DFT results

r2SCAN+D3(BJ) run on SnSb3Te6 in Cm finished: formation energy = -0.15 eV per atom
HSE run on Ti4ZnGa11 in P4mm finished: formation energy = -0.40 eV per atom
GAM run on Cu3InP2O8 in C2/m (remark: doubtful: it includes the strain energy of another functional's geometry) finished: formation energy = -1.37 eV per atom
PET-MAD-S 1.6 (machine-learned potential) run on PtIn5 in I4/mcm finished: formation energy = -0.27 eV per atom